1. orthorhombic TiSi2 (Fddd), randomly distributed Ti_Si substitutional defects, c = 2.9/100 per lattice site, or 4% relative to Si sites only: PBEsol typical distance from Ti to the nearest Ti 3.11 Å, typical distance from Ti to the nearest Si 2.54 Å, typical distance from Si to the nearest Si 2.52 Å
2. orthorhombic TiSi (Pnma), randomly distributed Ti vacancies, c = 3.1/100 per lattice site, or 6% relative to Ti sites only: PBEsol typical distance from Ti to the nearest Ti 3.16 Å, typical distance from Ti to the nearest Si 2.54 Å, typical distance from Si to the nearest Si 2.38 Å
3. tetragonal Al3Ti (I4/mmm), randomly distributed Al_Ti substitutional defects, 12.0 point defects per 100 sites of the D0₂₂ lattice, corresponding to 48% of the titanium sites: PBEsol (remark: a cell changed shape, which a film might not allow) typical distance from Ti to the nearest Ti 3.86 Å, typical distance from Ti to the nearest Al 2.74 Å, typical distance from Al to the nearest Al 2.77 Å
4. tetragonal TiAl (P4/mmm), randomly distributed Ti vacancies, c = 2.9/100 per lattice site, or 6% relative to Ti sites only: PBEsol typical distance from Ti to the nearest Ti 2.78 Å, typical distance from Ti to the nearest Al 2.79 Å, typical distance from Al to the nearest Al 2.78 Å
5. amorphous-phase Ti20Si80, rapidly cooled from the liquid state: PBEsol (remark: a learned potential made the glass) typical distance from Ti to the nearest Ti 3.11 Å, typical distance from Ti to the nearest Si 2.53 Å, typical distance from Si to the nearest Si 2.40 Å